ordered HgSe₀.₇₅S₀.₂₅ [Pmn2₁] by r²SCAN+rVV10 -> ρ_calc 7.91 g/cc, decomposition energy (negative if stable) 34 meV per atom, crystal binding energy relative to isolated atoms 1.97 eV per atom, DOS(EF) 0.01 per eV per atom
defect chalcopyrite HgGa2Te4 [I-4] by DFT (r2SCAN) -> ρ_calc 6.17 g/cc, decomposition energy (negative if stable) -20 meV per atom, crystal binding energy relative to isolated atoms 2.55 eV per atom [measured: density 6.42 g/cm³ (direct experimental density, not x-ray)]
Li₂Pt₂H₅ [Imma] by DFT (r2SCAN) -> ρ_calc 8.62 g/cc, decomposition energy (negative if stable) 56 meV per atom, crystal binding energy relative to isolated atoms 3.28 eV per atom, DOS(EF) 0.12 per eV per atom
ZnRhF₆ [R3̄] by DFT (r2SCAN) -> ρ_calc 4.80 g/cc, decomposition energy (negative if stable) -38 meV per atom, crystal binding energy relative to isolated atoms 3.57 eV per atom
Fe₅Ga₃Ge₂ [P4/mmm], no spin by DFT (r2SCAN) -> ρ_calc 9.09 g/cc, crystal binding energy relative to isolated atoms 3.73 eV per atom, DOS(EF) 0.965 per eV per atom
L12 TaCo₃ [Pm3̄m] by OFR2 -> ρ_calc 12.84 g/cc, DOS(EF) 0.67 per eV per atom [measured: density 12.25 g/cm³ (α, Cu3Au type, X-ray density, metastable phase, X-ray diffraction)]
ordered Cs₀.₅K₀.₅OH [I4/mcm] by r²SCAN+rVV10 -> ρ_calc 3.51 g/cc, decomposition energy (negative if stable) 35 meV per atom, crystal binding energy relative to isolated atoms 3.45 eV per atom
Hg₂CdS₃ [Cc] by r²SCAN+rVV10 -> ρ_calc 6.64 g/cc, decomposition energy (negative if stable) 32 meV per atom, crystal binding energy relative to isolated atoms 2.40 eV per atom
Hf₂AlC MAX phase by DFT (r2SCAN) -> ρ_calc 9.94 g/cc, decomposition energy (negative if stable) 24 meV per atom, crystal binding energy relative to isolated atoms 6.75 eV per atom, DOS(EF) 0.27 per eV per atom [measured: density 9.94 g/cm³ (theoretical density from lattice parameters)]
L10 MnPd by r²SCAN+rVV10 -> ρ_calc 9.22 g/cc, decomposition energy (negative if stable) -80 meV per atom, crystal binding energy relative to isolated atoms 4.49 eV per atom, DOS(EF) 0.11 per eV per atom
Ca₂NiC₂ [C2/c] by DFT (r2SCAN) -> ρ_calc 3.17 g/cc, decomposition energy (negative if stable) 58 meV per atom, crystal binding energy relative to isolated atoms 4.99 eV per atom, DOS(EF) 0.48 per eV per atom
YCl₃ [C2/m] by r²SCAN+rVV10 -> ρ_calc 2.71 g/cc, decomposition energy (negative if stable) 29 meV per atom, crystal binding energy relative to isolated atoms 4.75 eV per atom [measured: density 2.67 g/cm³, cohesive energy 4.64 eV per atom (heats of formation)]
Sc4Ru7Ge6 [Im-3m] by DFT-LDA -> ρ_calc 8.60 g/cc, decomposition energy (negative if stable) 20 meV per atom, DOS(EF) 0.65 per eV per atom
weberite-type Ca₂Sb₂O₇ by DFT (r2SCAN) -> ρ_calc 5.17 g/cc, crystal binding energy relative to isolated atoms 5.01 eV per atom
Sr₂ZnGeSi₂ [P6₃/mmc] by DFT (r2SCAN) -> ρ_calc 4.30 g/cc, decomposition energy (negative if stable) 43 meV per atom, crystal binding energy relative to isolated atoms 3.54 eV per atom, DOS(EF) 0.33 per eV per atom
Sr2Pt7Al12 [P-6] by DFT (r2SCAN) -> ρ_calc 8.53 g/cc, decomposition energy (negative if stable) 14 meV per atom, crystal binding energy relative to isolated atoms 5.12 eV per atom, DOS(EF) 0.34 per eV per atom
zinc-blende CuBr by r²SCAN+rVV10 -> ρ_calc 5.38 g/cc, decomposition energy (negative if stable) 52 meV per atom, crystal binding energy relative to isolated atoms 3.11 eV per atom [measured: density 5.05 g/cm³, cohesive energy 133 kcal/mol (four-coordinate structure)]
2H-CuScO₂ [P6₃/mmc] by DFT (r2SCAN) -> ρ_calc 4.59 g/cc, decomposition energy (negative if stable) 12 meV per atom, crystal binding energy relative to isolated atoms 5.99 eV per atom
ThTc₂Si₂ [I4/mmm] by DFT (r2SCAN) -> ρ_calc 9.04 g/cc, decomposition energy (negative if stable) -1 meV per atom, crystal binding energy relative to isolated atoms 6.25 eV per atom, DOS(EF) 0.89 per eV per atom
SrFe₂OSe₂ [Pmmn] by DFT (r2SCAN) -> ρ_calc 4.98 g/cc, decomposition energy (negative if stable) 28 meV per atom, crystal binding energy relative to isolated atoms 4.55 eV per atom
ScSe₅ [P2₁/c] by DFT (r2SCAN) -> ρ_calc 4.50 g/cc, decomposition energy (negative if stable) 123 meV per atom, crystal binding energy relative to isolated atoms 3.48 eV per atom
PbNbF₆ [C2/m] by DFT (r2SCAN) -> ρ_calc 4.34 g/cc, decomposition energy (negative if stable) 76 meV per atom, crystal binding energy relative to isolated atoms 4.79 eV per atom
Pt₉Cu₃B₅ [P6̄2m] by DFT (r2SCAN) -> ρ_calc 15.89 g/cc, decomposition energy (negative if stable) 10 meV per atom, crystal binding energy relative to isolated atoms 5.76 eV per atom, DOS(EF) 0.20 per eV per atom
hexagonal diamond Si [P63/mmc] by LAK -> ρ_calc 2.29 g/cc, decomposition energy (negative if stable) 17 meV per atom [measured: Si (cubic, Fd-3m): density 2.33 g/cm³ (298 K)]
Cs2Pt3S4 [Fmmm] by DFT (r2SCAN) -> ρ_calc 6.59 g/cc, decomposition energy (negative if stable) -29 meV per atom, crystal binding energy relative to isolated atoms 4.25 eV per atom
KAlH₄ [P4/mmm] by DFT (r2SCAN) -> ρ_calc 1.64 g/cc, decomposition energy (negative if stable) 37 meV per atom, crystal binding energy relative to isolated atoms 2.53 eV per atom [measured: KAlH4 (phase not stated): density 1.28 g/cm³ (experimental density, tetragonal)]
ZrCuGa [P63/mmc] by DFT (r2SCAN) -> ρ_calc 7.55 g/cc, decomposition energy (negative if stable) 25 meV per atom, crystal binding energy relative to isolated atoms 4.63 eV per atom, DOS(EF) 0.75 per eV per atom
Sr₃B₂S₆ [C2/c] by r²SCAN+rVV10 -> ρ_calc 3.13 g/cc, decomposition energy (negative if stable) -11 meV per atom, crystal binding energy relative to isolated atoms 4.96 eV per atom
Ag2NiF4 [P21/c] by DFT (r2SCAN) -> ρ_calc 6.46 g/cc, decomposition energy (negative if stable) 8 meV per atom, crystal binding energy relative to isolated atoms 3.62 eV per atom
Zr₂CS MAX phase by DFT (r2SCAN) -> ρ_calc 6.06 g/cc, decomposition energy (negative if stable) -55 meV per atom, crystal binding energy relative to isolated atoms 7.03 eV per atom, DOS(EF) 0.17 per eV per atom [measured: density 6.2 g/cm³]
Na3Mg2SbS6 [C2/m] by r²SCAN+rVV10 -> ρ_calc 3.01 g/cc, decomposition energy (negative if stable) -18 meV per atom, crystal binding energy relative to isolated atoms 3.57 eV per atom
Fe₃Ge₂ [R3̄m] by DFT (r2SCAN) -> ρ_calc 7.53 g/cc, decomposition energy (negative if stable) 24 meV per atom, crystal binding energy relative to isolated atoms 4.39 eV per atom, DOS(EF) 0.51 per eV per atom